Simulation summary

With optB88-vdW//rev-vdW-DF2, we obtain for the reaction SiH3N(CH3)2* → N(CH3)2* + SiH3* on Si-terminated TaSi2(10-12) precovered with 15.7 F per nm² (1.53 nm² cell) (remark: the same calculation in rev-vdW-DF2 missed its lab check on clean surfaces' barriers; the surface itself rearranges; the layer rearranges into a lower form than its reference; it may split as it lands; the layer has a lower arrangement that the search missed; the barrier may be too high, as the path starts above the reactants' lowest state; counts from the reactant's rearranged layer; the top may be too high, as its layer is in a higher form than the reactant's; the search may have missed a lower arrangement of the layer; may include a further rebuilding of the surface; only an estimate, as no saddle converged) an activation barrier from the adsorbed reactant of 2.05 eV.
With r²SCAN molecular dynamics, we obtain for one impact of a neutral 25 eV Ar atom on GaN(0001), with three Cl for every four top Ga atoms (incident along the normal, aimed at a point 0.1 Å from the middle of the widest gap between the top atoms, on a line that passes 0.89 Å from Ga 0.1 Å below the top and 0.96 Å from N 0.7 Å below the top, slab at 0 K, depths below the host's highest atom, negative above it) (remark: one trajectory, not a mean) a depth of the projectile (at 1.2 fs) of -4.77 Å, a depth of the projectile (at 7.1 fs) of -4.12 Å, a depth of the projectile (at 13 fs) of -3.47 Å, a depth of the projectile (at 19.1 fs) of -2.83 Å, a depth of the projectile (at 25.6 fs) of -2.18 Å and a depth of the projectile (at 32.5 fs) of -1.54 Å.
Calculations on an O atom (bonded to 4 In; 3.47 Å from the defect) at two interstitial H from a split H2 (charge 0; as one H on metal and a hydroxyl; the metals nearest to either H are In at 1.7 Å, In at 2.7 Å, In at 2.8 Å, In at 2.9 Å and In at 3.2 Å) in amorphous In2O3 with r2SCAN (remark: such values missed their lab check; a learned potential made the glass; includes a lasting rearrangement of the glass) yield a quadrupole coupling C_Q of ¹⁷O of -1.90 MHz and a field-gradient asymmetry η of 0.77.
With detailed balance with unit sticking on RPBE//rev-vdW-DF2, we obtain for F adatom on Hf/N-terminated HfN(100) (remark: the same calculation in rev-vdW-DF2 missed its lab check on binding energies) a log10 of the desorption rate constant in s⁻¹ (200 °C) of -48.8, a log10 of the desorption rate constant in s⁻¹ (300 °C) of -37.8 and a log10 of the desorption rate constant in s⁻¹ (400 °C) of -30.0.
With PBEsol, we obtain for interfacial diffusion of Si along the N-terminated Ir(111)–TiN(111) coincidence boundary (matched at 16:13 surface cells, rotated by 13.9°, TiN strained by 0.8% and 0.8%) (remark: the same calculation in r2SCAN missed its lab check; an idealized interface) a migration barrier of the pair of substitutional Si and a vacancy on Ir sites (along [-101]) of 2.23 eV, a migration barrier of the pair of substitutional Si and a vacancy on Ir sites (along [1-21]) of 2.23 eV, a migration barrier of the Si interstitial or interstitialcy (along [-101]) of 1.55 eV and a migration barrier of the Si interstitial or interstitialcy (along [1-21]) of 1.55 eV.
Calculations on gaseous HfCpCl2 (name: dichloro(cyclopentadienyl)hafnium) with binary-encounter-Bethe (BEB) theory on G0W0 levels//ωB97X-D3(BJ) (remark: not checked against measurements) yield an electron-impact ionization rate coefficient (Maxwellian electrons, kT = 2 eV) of 1.1e-15 m³/s, an electron-impact ionization rate coefficient (Maxwellian electrons, kT = 3 eV) of 6.9e-15 m³/s, an electron-impact ionization rate coefficient (Maxwellian electrons, kT = 5 eV) of 3.8e-14 m³/s and an electron-impact ionization rate coefficient (Maxwellian electrons, kT = 10 eV) of 1.8e-13 m³/s.
With rev-vdW-DF2, we obtain for the band of the O-H stretch of weakly hydrogen-bonded OH bonded to Si (the lower in wavenumber of 2 such; 2 modes per cell) at the reacting site before the step O-HfCl3* + Me2NNH2 → O-HfCl2(NHNMe2)* + HCl (earlier: HfCl4 binds at O-H and loses Cl as HCl) on α-cristobalite SiO2(101) with 4.9 single silanols per nm² (1.6 nm² cell) (remark: such values missed their lab check in r2SCAN+rVV10) a harmonic wavenumber (intensity-weighted mean) of 3564 cm-1.
With harmonic transition-state theory on optB88-vdW//rev-vdW-DF2, we obtain for Ta(CH₃)(NH)Cl(ads) → Ta(NH)Cl(ads) + CH₃(ads) on ε-TaN(101̄1) (N termination) (remark: the same calculation in rev-vdW-DF2 missed its lab check on barriers) a log10 of the forward rate constant in s⁻¹ (200 °C) of 4.3, a log10 of the forward rate constant in s⁻¹ (300 °C) of 5.9, a log10 of the forward rate constant in s⁻¹ (400 °C) of 7.0 and a log10 of the backward rate constant in s⁻¹ (300 °C, per site at unit coverages) of 7.0.
With r2SCAN, we obtain for a Pt-on-Al substitution in alpha-Al₂O₃ (net spin 1 μB at charge -4 and 0 μB at charge -5) (remark: it has rearranged away from the named sites; one charge is never the lowest (negative U); the same atoms are lower as another defect; an unsure charge correction; this method missed its lab check) a transition level above valence band (-4/-5) of 5.96 eV and a transition level below conduction band (-4/-5) of 1.19 eV.
Calculations on a Ga atom (bonded to 4 O; 3.70 Å from the defect) at an O vacancy holding one H (charge +1; as H on metal; the missing O was bonded to 3 Ga; nearest metals Ga at 1.8 Å, Ga at 2.3 Å, Ga at 3.1 Å, Zn at 3.1 Å and Ga at 3.5 Å) in amorphous Ga-Zn-O with Ga:Zn = 5:1 with HSE06 on r²SCAN geometries (remark: such values missed their lab check; a learned potential made the glass) yield a quadrupole coupling C_Q of ⁷¹Ga of -19.3 MHz.
Calculations on a regular Si-Si bond with added H and OH near the interface of Si4O5N2 on Si(001) (1.0 Å into the Si from interface 1) with r2SCAN (remark: one site in one model; a lower structure may be missing; not checked against measurements) yield a passivation reaction energy (negative if exothermic) exchanging atoms with H2 molecules and O2 molecules (Fermi level at mid-gap of Si) of -3.27 eV and a passivation reaction energy (negative if exothermic) from H2O (Fermi level at mid-gap of Si) of -0.79 eV.
Calculations on an In atom (neighbours O at 2.13, 2.15, 2.17 and 2.32 Å; H at 2.22 Å; nearest metal Zn at 2.79 Å; 2.15 Å from the defect) with the most spin in its sphere at an O vacancy holding one H (charge 0; as H on metal; the missing O was bonded to 2 In and 1 Zn; nearest metals Zn at 2.0 Å, In at 2.1 Å, In at 2.6 Å, Zn at 2.8 Å and Zn at 3.0 Å) in amorphous In-Zn-O with In:Zn = 1:5 with HSE06 on r²SCAN geometries (remark: not checked against measurements; a learned potential made the glass; it may ionize in a larger cell; this method's Ga and In couplings were 30 to 70% too small in two measured radicals; the isotropic part lacks core polarization; this form is never the stable one in HSE06) yield an isotropic ¹¹⁵In hyperfine coupling of 2735 MHz, a principal ¹¹⁵In hyperfine value (smallest in size) of 2658 MHz, a principal ¹¹⁵In hyperfine value (middle in size) of 2661 MHz and a principal ¹¹⁵In hyperfine value (largest in size) of 2887 MHz.
With r²SCAN+rVV10, we obtain for a surface O atom (bonded to 2 Zn, and to Ga of the adsorbate; 0.2 Å above the adsorbate-free surface's top heavy atom) beside the adsorbed product of the step O-GaMe2* + H2O → O-GaMe(OH)* + CH4 (earlier: GaMe3 binds at O-H and loses Me as CH4) on hydroxylated w-ZnO(0001) with a bridging OH coverage of 5.6 nm⁻² (coverage 0.92 per nm²) (remark: the slab has an unscreened polarization field; the product may have lower forms) a shortest bond length O-Zn of 1.96 Å, a longest bond length O-Zn of 2.12 Å and a bond length O-Ga (to the adsorbate) of 1.81 Å.
Calculations on Ti on Mg's site next to interstitial H in MgO (Fm-3m) (charge 0, spin 1/2, about Cs symmetry, nucleus: H with 1 Ti at 1.62 Å and 3 Mg at 1.84 to 1.88 Å, part of the defect, 1.62 Å from the atom with the most spin) with HSE06 yield a principal ¹H hyperfine value (smallest in size) of -29.6 MHz, a principal ¹H hyperfine value (middle in size) of -70.9 MHz and a principal ¹H hyperfine value (largest in size) of -77.3 MHz.
Calculations on a C atom (bonded to 1 C at 1.58 Å and 3 Si at 1.91 to 1.95 Å; 1.7 Å from the defect's centre; 3.2 Å into the 4H-SiC from the interface at the C face (000-1) of 4H-SiC) at a Si vacancy (charge +1; spin moment 1 μB; 3.8 Å into the 4H-SiC from the interface at the C face (000-1) of 4H-SiC) in a stack of SiO2 on the polar faces of 4H-SiC with PBEsol ΔSCF on HSE06 geometries (remark: atoms' shifts narrowly missed their lab check; one small model of the interface; atoms move off their sites) yield an initial-state part of the C 1s shift (relative to the same atom without the defect) of 1.15 eV and a final-state (screening) part of the C 1s shift (relative to the same atom without the defect) of -0.10 eV.
Calculations on the protolytic elimination of C₂H₆ from AlH(C₂H₅)₂ + H₂ to form AlH₂(C₂H₅) in the gas phase with transition-state theory with Eckart tunneling on ωB97M-V//ωB97X-D3(BJ) (remark: this method missed its lab check on rates) yield a log10 of the reaction probability per collision (100 °C, high-pressure limit) of -17.9, a log10 of the reaction probability per collision (200 °C, high-pressure limit) of -15.0, a log10 of the reaction probability per collision (300 °C, high-pressure limit) of -13.1 and a log10 of the reaction probability per collision (400 °C, high-pressure limit) of -11.7.
With HSE06-D3(BJ)//r²SCAN+rVV10, we obtain for the etch step (*Ge)2SiCl2 → the surface without it + SiCl2(g) (SiCl2 leaving; once the site has reacted with 1 HCl) on Si₀.₅Ge₀.₅(100)-(2×1):Cl (one Cl per dimer atom) (at the Si that starts bonded to Cl at 2.05, Cl at 2.07, Ge at 2.40 and Ge at 2.41 Å, whose 2.41 Å bond breaks, whose 2.40 Å bond breaks, 1.22 nm² cell) (remark: r2SCAN+rVV10 missed its lab check on desorption; includes the strain of a crowded layer; one random arrangement of the alloy) a reaction energy (to the separated products) of 2.82 eV and a desorption energy of the gaseous product of 0.92 eV.
With B2GP-PLYP-D3(BJ)//ωB97X-D3(BJ), we obtain for gas-phase homolytic dissociation of NbCl₅(py) into NbCl₄(py) and an Cl atom (py: pyridine) (remark: not checked against measurements) a bond dissociation energy at 0 K of 3.10 eV.
With r²SCAN ΔSCF on r²SCAN+rVV10 geometries, we obtain for an O atom (in C9H17N2O3Zr; bonded to C and O, and to Zr of the surface) of the adsorbed product of the step O-Zr(C5H5)(NMe2)2* + O3 → O-Zr(C5H5)(NMe2)(NMeCH2-OOOH)* (earlier: ZrCp(NMe2)3 binds at O-H and loses NMe2 as HNMe2) on hydroxylated monoclinic ZrO2(-111), with 4.5 bridging OH per nm² (coverage 0.75 per nm²) (remark: its lab check passed, but had no case like this; the product may have lower forms; less sure, as electrons probably drifted into a level that the hole pulls down) a core-level O 1s binding energy (from the vacuum level of the adsorbate-free surface, calibrated to one measured line) of 537.98 eV, a core-level O 1s binding-energy shift (relative to the substrate's own line) of 3.32 eV and a final-state (screening) part of the O 1s shift (relative to the substrate's own line) of 0.27 eV.
Calculations on polar orthorhombic (Pca21) Hf0.5Zr0.5O2 with Er on 6.25% of the cation sites and compensating vacancies on 1.56% of the O sites ((001) film at +2% biaxial strain, one quasi-random Hf15Zr15Er2O63 cell, uniform polarization reversal through the tetragonal structure) with HSE06 on r²SCAN+rVV10 geometries (remark: not checked against measurements; the path passes a structure below both polar states; the tetragonal structure is no minimum here, so the path may pass by others) yield a switching barrier of 39.6 meV per formula unit.
Calculations on polar orthorhombic (Pca21) Hf0.5Zr0.5O2 with Ba on 3.12% of the cation sites and compensating vacancies on 1.56% of the O sites (clamped to the polar phase's (111) plane at -1% biaxial strain, in its own lowest orientation, one quasi-random Zr16Hf15BaO63 cell) with LDA (remark: not checked against measurements) yield a shortest edge of the pseudocubic cell of 4.983 Å, a middle edge of the pseudocubic cell of 5.018 Å and a longest edge of the pseudocubic cell of 5.194 Å.
Calculations on the protolytic elimination of HCl from TiCl₂F₂ + HF to form TiClF₃ in the gas phase with CCSD(T)//ωB97X-D3(BJ) (remark: the same calculation in ωB97M-V missed its lab check on activation energies; its basis overbinds saddles with such heavy atoms, so the barrier is probably too low) yield an activation enthalpy at 298 K (from separated reactants, singlet path) of 28.6 kJ/mol.
Calculations on the RuO₂/o-Hf₀.₅Zr₀.₅O₂/RuO₂ stack in short circuit ((001)-oriented Pca2_1 film, O-terminated (100) electrodes) (8 cation planes thick, ordered alloy, rutile RuO2 strained to fit the film, abrupt single-domain model, polarization counted from cubic fluorite, with 1/2 N added for each outermost cation at its top interface) with PBEsol on r²SCAN+rVV10 geometries (remark: not checked against measurements; sensitive to spin) yield a difference between the polarities in the two interfaces' mean electron barrier (polarized up minus down) of 0.73 eV.
Calculations on a ferroelectric Pca2_1 ZrO₂(001) film sandwiched between W(110) electrodes under short-circuit conditions (8 cation planes thick, bcc W strained to fit the film, abrupt single-domain model, polarization counted from cubic fluorite, with 1/2 O added for each outermost cation at its top interface, at the bottom electrode) with TASK on r²SCAN+rVV10 geometries (remark: the same calculation in r2SCAN+rVV10 missed its lab check; includes any change in the interface's bonding) yield a change in the electron barrier on polarization switching (pointing away from the electrode minus toward it) of -0.42 eV.